Calculated properties

MnFe3Ga(1 0 0) (No. 11) was studied in r²SCAN, where its E_surf equals 1.90 J m⁻². Ti7Ru3Pt6N3(1 1 0) (No. 221) was studied in r²SCAN, where its E_surf equals 2.59 J m⁻². cubic lutetium pyrogermanate(2 1 1) was studied in r²SCAN, where its E_surf equals 2.22 J m⁻². Cr2Te4O11(1 0 -2) (No. 4) was studied in r²SCAN, where its E_surf equals 0.74 J m⁻². Within r²SCAN+rVV10, the (001) surface of ZnNiP2S6 (C2) is found to have an E_surf of 0.15 J m⁻². CaAl3(21-30) (No. 194) was studied in r²SCAN+rVV10 (remark: perhaps lowered by a distortion), where its E_surf equals 0.92 J m⁻². NaCoTiO4(0 1 0) (No. 11) (alternate slab termination, spin-restricted) was studied in r²SCAN (remark: may be polar), where its E_surf equals 1.39 J m⁻². LuHf2Pt3Sn2Bi(3 1 1) (No. 20) was studied in r²SCAN (remark: may be polar), where its E_surf equals 1.57 J m⁻². PbLa2Se4(1 0 0) (No. 122) (alternative termination) was studied in r²SCAN+rVV10 (remark: may be polar), where its E_surf equals 0.80 J m⁻². Ca6TiO8(1 0 0) (No. 225) was studied in r²SCAN, where its E_surf equals 0.74 J m⁻². The (001) surface of CsGaSe2-mC64 (C2/c) was studied in r²SCAN, where its E_surf equals 0.19 J m⁻². Within r²SCAN, the (0001) surface of Ba3Si6O12N2 (P-3) is found to have an E_surf of 0.90 J m⁻². antiperovskite Fe3InN(3 1 0) was studied in r²SCAN, where its E_surf equals 1.29 J m⁻². Within r²SCAN, the (0001) surface of Zr4W3Mo3Si2 (P-6m2) is found to have an E_surf of 2.41 J m⁻². Fe5Al6(1 1 4) (No. 71) was studied in r²SCAN, where its E_surf equals 1.90 J m⁻². Within r²SCAN+rVV10, LaCo2B2C(1 1 4) (No. 139) is found to have an E_surf of 1.83 J m⁻². Within r²SCAN, Ta7N9(10-11) (No. 150) is found to have an E_surf of 2.11 J m⁻². Within r²SCAN, the (310) surface of Li7Zn4GaN6 (C222) is found to have an E_surf of 1.21 J m⁻². The (10-10) surface of Li2Rh3Sn (P-3m1) was studied in r²SCAN+rVV10, where its E_surf equals 1.77 J m⁻². Within r²SCAN, BaLaZr3Os2SnS(0 0 1) (No. 139) is found to have an E_surf of 0.36 J m⁻². Within r²SCAN, the (121) surface of HfTa2Co2CuInSn2 (Imm2) (no spin) (remark: may be polar) is found to have an E_surf of 2.16 J m⁻². Within r²SCAN, the (011) surface of Rb2ZnBr4 (P21/m) is found to have an E_surf of 0.10 J m⁻². Na3SbO(0 0 1) (No. 8) was studied in r²SCAN+rVV10, where its E_surf equals 0.41 J m⁻². Within GGA-PBEsol, the (105) surface of LuTi2N2 (Immm) is found to have an E_surf of 1.81 J m⁻². Within r²SCAN, Ni2CuSi(1 1 1) (No. 225) (non-spin-polarized) is found to have an E_surf of 2.03 J m⁻². Fe6Co3Pd(0 0 1) (No. 123) was studied in r²SCAN, where its E_surf equals 1.98 J m⁻². Within r²SCAN, the (010) surface of ZrMo3N6 (Pmn21) is found to have an E_surf of 2.11 J m⁻². Within r²SCAN, the (111) surface of Ti2Ru4SnGe (P4/mmm) is found to have an E_surf of 2.52 J m⁻². Within r²SCAN, the (22-1) surface of Mg4W3TeO16 (C2) is found to have an E_surf of 0.81 J m⁻². Within r²SCAN, BaGd7Sc7HfO16(2 4 -1) (No. 8) (remark: may be polar) is found to have an E_surf of 0.78 J m⁻². Li3Ti3Ta5Ir8Si8(11-20) (No. 160) was studied in r²SCAN, where its E_surf equals 2.42 J m⁻². MnFeGa2(1 1 0) (No. 123) was studied in r²SCAN, where its E_surf equals 1.55 J m⁻².